Simulation summary

Calculations on CaSb2SnO6 (space group R3) with DFT-LDA yield an average electron effective mass of 0.93 m0.
Calculations on B3 BeS (-1% strain applied along the [110] axis) with r²SCAN yield a cell volume per atom of 14.4 Å³/atom.
Calculations on Ge3O4 (space group #14) (-0.75% strain applied along the [001] axis) with GLLB-SC yield a computed energy gap of 3.94 eV.
With PET-OMAD-S (machine-learned potential), we obtain for AgCuSn (space group #107) a single-crystal elastic constant C11 of 80.60 GPa, a single-crystal elastic constant C12 of 91.74 GPa, a single-crystal elastic constant C13 of 85.00 GPa, a single-crystal elastic constant C33 of 158.5 GPa and a single-crystal elastic constant C44 of 24.97 GPa.